First-principles data

Formula	Symmetry	Functional	Result
Cs2VO(P2O7)	Pnma	r²SCAN+U	electron occupation of the 2p subshell per oxygen atom 5.0; occupied O 2p band center relative to the valence band maximum -3.96 eV
NbNiRu<sub>2</sub>	P4/mmm	r²SCAN	abs(C<sub>Q</sub>) for Ni 3.16 MHz; position of the highest-frequency peak in the nickel NQR spectrum 1.58 MHz; electric field gradient (EFG) V<sub>zz</sub> at ruthenium nuclei -2.30 ×10²¹ V/m²; EFG asymmetry (Ru) 1; abs(C<sub>Q</sub>) for Ru 25.5 MHz; position of the highest-frequency peak in the ruthenium NQR spectrum 6.76 MHz
CeK<sub>4</sub>S<sub>8</sub>Y<sub>3</sub>	R-3m	r²SCAN+rVV10	average Bader volume of K 20.8 Å^3; average Bader volume of Ce 20.1 Å^3; average Bader volume of Y 14.7 Å^3; average Bader volume of S 33.8 Å^3
C<sub>2</sub>InNb<sub>4</sub>Sn	P-6m2	r²SCAN	elastic stiffness constant C<sub>11</sub> 278 GPa; elastic stiffness constant C<sub>12</sub> 90.3 GPa; elastic stiffness constant C<sub>13</sub> 130 GPa; elastic stiffness constant C<sub>33</sub> 272 GPa; elastic stiffness constant C<sub>44</sub> 107 GPa
AlO<sub>5</sub>Ra<sub>3</sub>	I4/mcm	r²SCAN	N_6d(E<sub>F</sub>) of Ra in states/(eV·Ra atom) 0.051; N_3p(E<sub>F</sub>) of Al in states/(eV·Al atom) 0.003; N_2p(E<sub>F</sub>) of O in states/(eV·O atom) 0.79
BN<sub>4</sub>PSi	R3	r²SCAN	calculated electronic band gap 4.79 eV
Cl<sub>8</sub>Na<sub>6</sub>Sr	Fm-3m	r²SCAN with spin–orbit coupling	spin-orbit split-off energy 0.13 eV; valence-band spin splitting Δ<sub>v</sub> 0.00 meV; linear spin-splitting coefficient for holes 0.00 eV Å; energy separation of the spin-split conduction bands 0.00 meV; spin-splitting strength α in the conduction band 0.00 eV Å
HfSe<sub>8</sub>Ti<sub>4</sub>	R-3m	r²SCAN with spin–orbit coupling	magneto-crystalline anisotropy energy density K<sub>MCA</sub> -0.071 MJ/m³; MAE -0.031 meV per magnetic atom; spin part of the magnetisation 0.05 T